DFT results

formula & space group & theory & average electron effective mass [m0] \\
\hline
SrCaMgAsBi & Cmc2$_1$ & vdW-DF3-opt2 & 0.11 \\